Calculated properties

Q: What does harmonic transition-state theory on rev-vdW-DF2 give for Si3H8* → SiH3SiHSiH3* + H* on tetragonal WSi2(112), Si-terminated, 9.6 CO nm⁻² precoverage (surface cell area 1.24 nm²) (remark: this method missed its lab check on clean surfaces' barriers; the layer has a lower arrangement that the search missed; the surface itself rearranges; counts from the reactant's rearranged layer; the top may be too high, as its layer is in a higher form than the reactant's; the search may have missed a lower arrangement of the layer; may include a further rebuilding of the surface; the layer is metastable)?
A: The log10 of the reactive sticking coefficient at 300 °C, neglecting site blocking by the layer is -20.6.

Task: estimate the DFT-r2SCAN result for an O vacancy with added 2 H near the interface of amorphous La2O3 on amorphous SiO2 (0.5 Å into the amorphous La2O3 from interface 1) (remark: one site in one model; a nearby site is lower; a lower state of another sort isn't counted; includes a wider rearrangement of the stack; a lower structure may be missing; binding against interstitial H probably comes from the glass's unlike sites, not an attraction; not checked against measurements).
Answer: BE (positive if bound) vs. 2 separate interstitial H 3.5 Å into a-SiO2, E_F at the a-La2O3 gap centre 1.39 eV

Q: What does DFT-r2SCAN give for a Zn atom (bonded to 4 O; 2.25 Å from the defect) at an O vacancy holding two H (charge +2; as one H on metal and a hydroxyl; the missing O was bonded to 2 In and 2 Zn; nearest metals Zn at 1.9 Å, In at 2.1 Å, Zn at 2.6 Å, In at 3.0 Å and In at 3.6 Å) in amorphous In-Zn oxide (In:Zn = 1:1) (remark: not checked against measurements; a learned potential made the glass; without the cell's charged background, about 0.2 eV higher per unit of positive charge; with the core hole its sign may differ)?
A: The ΔE_B(Zn 1s, initial state) with respect to the pristine-film Zn average is 0.06 eV and the defect-induced initial-state shift in the Zn 1s binding energy of the same atom is 0.23 eV.

Q: What does r2SCAN on r2SCAN+rVV10 geometries give for a C atom (in CH3AlCl; bonded to 3 H and Al) of reacted AlMe2Cl (split into CH3AlBrCl (with Br from the slab, with no bond to the surface) and CH3 (on Si)) on bromine-passivated Si(100)-2×1 surface with a single Br on every dimer atom (θ = 0.85 nm⁻²) (remark: other products may be lower)?
A: The ground-state QTAIM charge of C is -0.73 e, the q_Bader(C) with the core hole (hole charge included) is -1.41 e and the increase in the adsorbate's Bader electron population with the core hole (an overestimate of the charge transfer) is 0.15.

Task: estimate the r2SCAN-D4//ωB97X-D3(BJ) result for the gas-phase dissociative electron attachment e⁻ + BMe2(dmae) → BMe(dmae)⁻ (rearranged) + CH3 (dmae: 2-dimethylaminoethoxo) (remark: not checked against measurements).
Answer: thermodynamic threshold energy at 0 K 4.14 eV

Task: estimate the r2SCAN+rVV10 with HSE06 band edges result for S-site Sn in stibnite Sb2S3 (at the 4c position, 3 × Sb at ⟨d⟩ = 2.75 Å).
Answer: (2+/4+) thermodynamic transition level above the valence band edge 0.84 eV, (2+/4+) thermodynamic transition level below the conduction band edge 0.99 eV, (0/2+) thermodynamic transition level above the valence band edge 0.87 eV, (0/2+) thermodynamic transition level below the conduction band edge 0.96 eV, (2−/0) thermodynamic transition level above the valence band edge 1.42 eV and (2−/0) thermodynamic transition level below the conduction band edge 0.41 eV

Task: estimate the DFT-HSE06 result for the Be-H pair (Be_Ga–H_i) in β-Ga2O3 (space group C2/m) (charge +1, spin 1/2, on the Ga site with 4 O at a mean 1.84 Å, about C1 symmetry, nucleus: Ga with 4 O at 1.81 to 1.93 Å, 1.93 Å from the atom with the most spin) (remark: the isotropic part lacks core polarization).
Answer: smallest-magnitude principal value of the ⁶⁹Ga hyperfine tensor -64.2 MHz, middle principal value of A(⁶⁹Ga) by magnitude -66.3 MHz and ⁶⁹Ga principal hyperfine coupling constant (largest in magnitude) -68.7 MHz

Q: What does ωB97M-V/SMD//B3LYP-D4 give for the aqueous-phase hydrolysis of the Si-N linkage by water in the SiF3-NHBH2 cluster representing SiBN (3 additional explicit water molecules, pure water, associative pathway, not the lowest one found) (remark: this method missed its lab check; rough, as a constrained structure stands in for a saddle; a structure keeps a stray imaginary mode; ωB97M-V's Si-N barriers are far below those from measured etch rates)?
A: The largest free energy barrier at 25 °C measured from the reactants or any preceding minimum is 52.0 kJ mol⁻¹.

Task: estimate the harmonic transition-state theory on rev-vdW-DF2 result for the elementary reaction MoF6(ads) + SiI3(ads) → MoF5(ads) + SiFI3(ads) on Si-terminated hex-MoSi2(10-11) (remark: this method missed its lab check on barriers; the surface itself rearranges; an adsorbate has partly split; a much lower path may exist; only an estimate, as no saddle converged; further bonds break past the saddle).
Answer: log10 of the forward rate coefficient in s⁻¹ per surface site at 200 °C, for unit coverages of the reactants -7.8, log10 of the forward rate coefficient in s⁻¹ per surface site at 300 °C, for unit coverages of the reactants -4.3 and log10 of the forward rate coefficient in s⁻¹ per surface site at 400 °C, for unit coverages of the reactants -1.9

Q: What does r2SCAN+rVV10 give for Ge-site Ca in Ge4SeS3 (space group P-1) (atomically ordered alloy, substitution at the 2i Wyckoff site, 3 neighbouring S atoms, average site–S distance 2.44 Å)?
A: The calcium Bader net charge at a total defect charge of 0 is 1.52 e.

Q: What does DD-r2SCAN give for Al-site P in wurtzite AlN (net spin moment: 1 μB for charge -3, 0 μB for charge -4) (remark: one charge is never the lowest (negative U); an unsure charge correction; such values missed their lab check)?
A: The vertical excitation energy from the defect level to the CBM, initial charge state -4 is 1.49 eV and the photon energy of vertical emission on hole capture at charge -4, if radiative is 5.16 eV.

Task: estimate the DFT-r2SCAN result for intermetallic Al3Sc (space group Pm-3m) (Cu₃Au-type, simple shear on the (001) plane in the [100] direction, other stress components relaxed).
Answer: true stress in shear at 1.4% strain 1.21 GPa, true stress in shear at 3.5% strain 2.94 GPa, true stress in shear at 7% strain 5.51 GPa, true stress in shear at 10.5% strain 7.70 GPa, true stress in shear at 14% strain 8.76 GPa and true stress in shear at 17.5% strain 9.55 GPa

Q: What does binary-encounter-Bethe (BEB) theory on G0W0 levels//ωB97X-D3(BJ) give for gaseous V(NtBu)Cl3 (name: (tert-butylimido)trichlorovanadium) (remark: not checked against measurements)?
A: The total ionization cross section at an incident electron energy of 12 eV is 0.397 Å², the total ionization cross section at an incident electron energy of 15 eV is 3.33 Å², the total ionization cross section at an incident electron energy of 20 eV is 9.55 Å², the total ionization cross section at an incident electron energy of 30 eV is 18.2 Å², the total ionization cross section at an incident electron energy of 50 eV is 25.2 Å² and the total ionization cross section at an incident electron energy of 70 eV is 26.7 Å².

Task: estimate the r2SCAN+rVV10 result for a short-circuited CoSi2(001)/Hf0.5Zr0.5O2(001)/CoSi2(001) capacitor with a ferroelectric Pca2_1 film and Si-terminated electrodes (8 cation planes thick, ordered alloy, fluorite-type CoSi2 strained to fit the film, abrupt single-domain model, polarization counted from cubic fluorite, with 1/2 H added for each outermost cation at its top interface, polarized toward the top interface) (remark: not checked against measurements; the electrode is strained by up to 5.1%).
Answer: polarisation along the film normal at mid-thickness as a proportion of its bulk value 92 %

Q: What does r2SCAN+rVV10 give for a short-circuited Ru(0001)/wurtzite Al0.67Sc0.33N(0001)/Ru(0001) capacitor (8 cation planes thick, ordered alloy with zigzag chains of the rarer cation, hcp Ru strained to fit the film, abrupt single-domain model, with 1/3 N added for each outermost cation at its top interface, at the bottom electrode) (remark: this method missed its lab check; includes any change in the interface's bonding)?
A: The change in electron barrier height on polarisation reversal (pointing away from the electrode minus towards it) is -0.29 eV and the effective screening length is -0.012 Å.

Q: What does r2SCAN ΔSCF give for an O atom (of a hydroxyl; neighbours In at 2.10 Å (which has 6 O), In at 2.26 Å (6 O), In at 2.32 Å (5 O); H at 0.975 Å; 0.98 Å from the defect) at two interstitial H from a split H2 (charge 0; as one H on metal and a hydroxyl; the metals nearest to either H are In at 1.9 Å, In at 2.0 Å, In at 2.5 Å, In at 2.6 Å and In at 2.7 Å) in amorphous mixed oxide of indium, gallium and zinc in the atomic proportions 10:1:1 (remark: a learned potential made the glass)?
A: The O 1s binding energy relative to the average for oxygen in the defect-free film is 1.73 eV.

Q: What does DFT-PBEsol give for 6-atom In nanocluster on adsorbate-free beta-Si3N4(0001) (before reaction with the surface) (remark: the same calculation in r2SCAN+rVV10 missed its lab check; the surface is metastable, as it has a lower form)?
A: The energy of the heaped or upright form relative to the flat-lying form is 1.09 eV.

Task: estimate the RPBE on rescaled r2SCAN geometries result for a free-standing 0.62 nm thick (110) film of CoSi (space group P213) (12 atomic layers, both faces Si-terminated and cut 0.58 Å above the next Co/Si layer, with 3.7 H atoms/nm² adsorbed in an ordered layer on the top face) (remark: not checked against measurements).
Answer: hydrogen adsorption energy ΔE_ads per adatom (referenced to ½ H2, negative if favorable, without zero-point correction) -0.12 eV

Task: estimate the DFT-r2SCAN result for an O atom (bonded to 2 Ga and 1 Zn; 2.85 Å from the defect) at an O vacancy (charge 0; the missing O was bonded to 1 Ga and 2 Zn; nearest metals Ga at 1.4 Å, Zn at 1.5 Å, Zn at 1.8 Å, Ga at 3.3 Å and Ga at 3.4 Å) in amorphous gallium-zinc oxide (1:1 Ga:Zn) (remark: such values missed their lab check; a learned potential made the glass; the sign means little, as η is near 1).
Answer: ¹⁷O NMR quadrupolar coupling parameter C_Q 4.32 MHz and asymmetry parameter η of the electric field gradient tensor 0.94

Task: estimate the DFT-r2SCAN result for V_O + 2 F near the a-SiO2/a-InGaZnO4 interface (a-InGaZnO4 side of interface 2, d = 2.2 Å) (remark: one site in one model; the defect moves or rebonds away from this site; an unsure charge correction; a lower structure may be missing; not checked against measurements).
Answer: binding energy relative to 2 separated F interstitials 5.1 Å deep in amorphous InGaZnO4 (positive for binding), with the Fermi level at the a-InGaZnO4 VBM 2.34 eV

Q: What does r2SCAN+rVV10 on r2SCAN geometries give for an extra Y atom in hydrogenated amorphous silicon, with 10% H (charge +1, Fermi level at mid-gap, mean over cells' lowest sites) (remark: not checked against measurements; a learned potential made the glass; the glass settled further in some cells)?
A: The E_sol vs. bulk Y is -1.47 eV and the solution energy (atomic Y reference) is -5.81 eV.

Q: What does DFT-r2SCAN give for interstitial F in intermetallic RuTi (space group Pm-3m) (F at its preferred site, with 2 Ru and 4 Ti in its coordination shell) (remark: rough, from a coarse k-mesh)?
A: The V_rel is 11.9 Å^3.

Task: estimate the HSE06 on r2SCAN geometries result for an O atom (bonded to 1 In and 3 Zn; 3.05 Å from the defect) at an O vacancy (charge +2; the missing O was bonded to 1 In and 3 Zn; nearest metals Zn at 2.4 Å, In at 2.4 Å, Zn at 2.5 Å, Zn at 2.7 Å and Zn at 2.9 Å) in amorphous In-Zn oxide (In:Zn = 1:3) (remark: such values missed their lab check; a learned potential made the glass).
Answer: ¹⁷O NMR quadrupolar coupling parameter C_Q 3.25 MHz

Task: estimate the r2SCAN with semicore states result for an O atom (bonded to 4 In at 2.05 to 2.20 Å) in amorphous mixed oxide of indium, gallium and zinc in the atomic proportions 2:1:2 (pristine, quenched model 7) (remark: such values missed their lab check; a learned potential made the glass).
Answer: ¹⁷O NMR quadrupolar coupling parameter C_Q -2.29 MHz

Task: estimate the r2SCAN+rVV10 result for Zn and Ti co-doped wurtzite AlN (8.33% and 8.33% of cation sites, respectively) ((0001) thin film, in-plane biaxial strain -1%, one Al40Zn4Ti4N48 quasirandom supercell, homogeneous ferroelectric switching along the path through the planar h-BN-like configuration).
Answer: volume per cation site (TS) 18.87 Å^3, transition-state c/a ratio 1.454 and calculated band gap (at the transition state) 1.46 eV

Q: What does DFT-HSE06 give for Be and Zr co-doped wurtzite GaN (25% and 25% of cation sites, respectively) (zero stress, one Ga24Be12Zr12N48 special quasirandom structure (SQS)) (remark: this method missed its lab check)?
A: The calculated band gap (counting any defect levels) is 3.29 eV.

Task: estimate the PBEsol on HSE06 geometries result for the Sn-Zn pair (Sn_In–Zn_In) in bixbyite In2O3 (S = 1/2 center of charge +1 and roughly C1 symmetry, on one In site coordinated by 6 O at 2.19 Å on average and another by 6 O at 2.19 Å on average) (remark: a lower, rearranged state exists).
Answer: integrated spin density summed over all In sites -0.02 electrons, integrated spin density summed over all O sites 1.00 electrons, integrated spin density summed over all Sn sites 0.00 electrons and integrated spin density summed over all Zn sites 0.02 electrons

Q: What does ωB97M-V/C-PCM//B3LYP-D4 give for the SiH2(SiH2)4 + OH⁻ reaction in water (Si-Si cleavage at SiH2-SiH2, ring cluster model of a-Si) (3 additional explicit water molecules, 1 M etchant, associative mechanism) (remark: this method missed its lab check; the change with temperature is unreliable)?
A: The lg(k/s⁻¹) per bond from Eyring theory at 80 °C and c(etchant) = 1 mol/L is 4.0.

Task: estimate the rev-vdW-DF2 result for the band of the Hf-N stretch of N bonded to two C and Hf (mixed with the rock of CH3 bonded to N; symmetric N-C stretch of CH3 bonded to N; the higher in wavenumber of 2 such; one mode per cell) at the reacting site after the step O-H* + HfCp(NMe2)3 → O-Hf(C5H5)(NMe2)2* + HNMe2 on α-cristobalite SiO2(101) surface with 4.9 single silanol groups per nm² (cell area 1.6 nm²) (remark: such values missed their lab check in r2SCAN+rVV10; the product may have lower forms).
Answer: vibrational frequency in the harmonic approximation 532 cm-1

Task: estimate the transition-state theory on PBEsol with r2SCAN+rVV10's prefactor result for Sn/GaN(10-10) (single adatom, bare surface) (remark: the same calculation in r2SCAN+rVV10 missed its lab check on barriers).
Answer: rate constant k_hop(25 °C) per path, easiest direction 1.1e+06 s⁻¹, rate constant k_hop(100 °C) per path, easiest direction 2.1e+07 s⁻¹, rate constant k_hop(250 °C) per path, easiest direction 5.9e+08 s⁻¹ and rate constant k_hop(400 °C) per path, easiest direction 3.7e+09 s⁻¹

Task: estimate the B3LYP-D4/C-PCM result for the first transition state in the aqueous cleavage of the Si-N bond of Si(NH2)3-NH2 (a cluster model of silicon nitride) by acid hydrolysis with H3O⁺ (1 further explicit water, etchant at 1 mol/L, associative path; at this point: Si-O forms).
Answer: Si–N distance to the leaving group 1.911 Å, imaginary-mode frequency ν_i (magnitude) 132 cm-1, Si-O distance (forming bond) 2.373 Å and angle between the forming bond and the leaving-group bond 173 °

Task: estimate the r2SCAN + Kubo-Greenwood on PBEsol geometries result for Co35Ti65 with an amorphous structure (quenched from the melt, spins initialised parallel, no thermal vibrations, 1/ρ = 1/ρ↑ + 1/ρ↓) (remark: the same calculation in PBEsol missed its lab check on glasses; spin mixing could raise it; some moments ended antiparallel, which may not be the lowest order; this functional tends to overestimate metals' moments; a learned potential made the glass).
Answer: residual resistivity ρ_0 185 μΩ cm